DFT results

AgTiF5 [Immm] by r2SCAN shifted to the HSE06 gap → real part of the refractive index for E ∥ a at 589 nm 1.58, refractive index for 589 nm light polarised parallel to the b-axis 1.78, n (E ∥ c, λ = 589 nm) 1.71
Ba2 F8 Np1 Tl1 [I-4m2, tetragonal] by r2SCAN shifted to the HSE06 gap → n⊥c (λ = 589 nm) 1.63, n (E ∥ c, λ = 589 nm) 1.62
K3 Pm1 Tb2 Te6 [C2/m, monoclinic] by r2SCAN+rVV10 shifted to the HSE06 gap → refractive index at 589 nm normal to the ab plane 2.59, refractive index for 589 nm light polarised parallel to the b-axis 2.92, real part of the refractive index for E ∥ a at 589 nm 2.92
LaBi3Mn4O12 [Pm] by r2SCAN+U shifted to the HSE06 gap → refractive index for 589 nm light polarised parallel to the b-axis 2.78, refractive index (589 nm, 5° from c) 2.81, refractive index at 589 nm for light polarized almost perpendicular to the bc plane 3.00
NaC2O3N2H3 [P21/m, monoclinic] by r2SCAN shifted to the HSE06 gap → refractive index for 589 nm light polarised parallel to the b-axis 1.44, n(589 nm) for E ⊥ bc 1.74, n (E ∥ c, λ = 589 nm) 2.62
Bi1 La3 S6 [R-3, rhombohedral] by r2SCAN+rVV10 shifted to the HSE06 gap → n⊥c (λ = 589 nm) 2.73, n (E ∥ c, λ = 589 nm) 2.65
Cl6 Cs1 Sn1 Y1 [P312, trigonal] by r2SCAN+rVV10 shifted to the HSE06 gap → n⊥c (λ = 589 nm) 1.81, n (E ∥ c, λ = 589 nm) 1.76
Cs2 Mn1 S4 Ti1 [Fddd, orthorhombic] by r2SCAN+rVV10 shifted to the HSE06 gap → real part of the refractive index for E ∥ a at 589 nm 2.30, refractive index for 589 nm light polarised parallel to the b-axis 2.08, n (E ∥ c, λ = 589 nm) 2.05
RbLiWS4 [P21/m] by r2SCAN+rVV10 shifted to the HSE06 gap → refractive index (589 nm, 13° from c) 2.38, refractive index for 589 nm light polarised parallel to the b-axis 2.43, refractive index at 589 nm in a direction 31° from the a axis 2.52
Cl8 H2 Os1 Rb1 [P-1, triclinic] by r2SCAN+rVV10 shifted to the HSE06 gap → refractive index at 589 nm in a direction 41° from the b axis 2.16, refractive index (589 nm, 35° from c) 2.23, refractive index at 589 nm in a direction 20° from the a axis 2.36
F7 Hf1 Pu1 [P21, monoclinic] by r2SCAN shifted to the HSE06 gap → refractive index at 589 nm in a direction 26° from the a axis 1.49, refractive index for 589 nm light polarised parallel to the b-axis 1.50, refractive index (589 nm, 38° from c) 1.50
Cs2ZnPb [Cmcm] by r2SCAN shifted to the HSE06 gap → real part of the refractive index for E ∥ a at 589 nm 2.69, refractive index for 589 nm light polarised parallel to the b-axis 4.44, n (E ∥ c, λ = 589 nm) 3.77
S4 Si1 Sr2 [Pnma, orthorhombic] by r2SCAN shifted to the HSE06 gap → real part of the refractive index for E ∥ a at 589 nm 2.27, refractive index for 589 nm light polarised parallel to the b-axis 2.25, n (E ∥ c, λ = 589 nm) 2.20
K2Fe(SO4)F3 [Pbcn] by r2SCAN+U shifted to the HSE06 gap → real part of the refractive index for E ∥ a at 589 nm 1.56, refractive index for 589 nm light polarised parallel to the b-axis 1.59, n (E ∥ c, λ = 589 nm) 1.55
C17H18O3S [P-1] by r2SCAN+rVV10 shifted to the HSE06 gap → refractive index at 589 nm in a direction 49° from the a axis 1.70, refractive index at 589 nm in a direction 22° from the b axis 1.78, refractive index (589 nm, 31° from c) 1.92
Ag1 B6 Ba7 O18 [P-1, triclinic] by r2SCAN shifted to the HSE06 gap → refractive index (589 nm, 29° from c) 1.47, refractive index at 589 nm in a direction 16° from the a axis 1.97, principal refractive index at 589 nm approximately along b* 2.43
Li3YBi2S6 [C2/m] by r2SCAN shifted to the HSE06 gap → refractive index at 589 nm normal to the ab plane 2.92, real part of the refractive index for E ∥ a at 589 nm 3.11, refractive index for 589 nm light polarised parallel to the b-axis 3.11
Br6 Cl2 Ga2 Pd1 [C2/m, monoclinic] by r2SCAN+rVV10 shifted to the HSE06 gap → refractive index (589 nm, 36° from c) 1.88, refractive index for 589 nm light polarised parallel to the b-axis 2.06, refractive index at 589 nm in a direction 39° from the a axis 2.22
Cs1 La1 Se3 Zn1 [Cmcm, orthorhombic] by r2SCAN+rVV10 shifted to the HSE06 gap → real part of the refractive index for E ∥ a at 589 nm 2.44, refractive index for 589 nm light polarised parallel to the b-axis 2.30, n (E ∥ c, λ = 589 nm) 2.45
Tb2NiMnO6 [P21/c] by r2SCAN+U shifted to the HSE06 gap → refractive index (589 nm, 18° from c) 2.39, refractive index at 589 nm in a direction 16° from the a axis 2.42, refractive index for 589 nm light polarised parallel to the b-axis 2.45
K5PPo [P4/mmm] by r2SCAN shifted to the HSE06 gap+SOC → n⊥c (λ = 589 nm) 2.62, n (E ∥ c, λ = 589 nm) 2.72
Na4 Np1 Sc3 Se8 [R-3m, rhombohedral] by r2SCAN shifted to the HSE06 gap → n⊥c (λ = 589 nm) 2.93, n (E ∥ c, λ = 589 nm) 2.45
F3 Li1 Sn1 [R3m, rhombohedral] by r2SCAN shifted to the HSE06 gap → n⊥c (λ = 589 nm) 1.78, n (E ∥ c, λ = 589 nm) 1.74
Cl8 K3 Mg2 Na1 [P-3m1, trigonal] by r2SCAN+rVV10 shifted to the HSE06 gap → n⊥c (λ = 589 nm) 1.57, n (E ∥ c, λ = 589 nm) 1.59